Compound & Space group & Method & Remark & Result \\
\hline
Ge1 Mo2 Si1 & #38 & GGA-PBEsol & without LO-TO splitting & highest phonon wavenumber at q = 0 (without LO–TO splitting) 412 cm-1 \\
Cu1 Ta1 Ti1 V1 & #40 & BEEF-vdW & - & volume 15.3 A^3/atom \\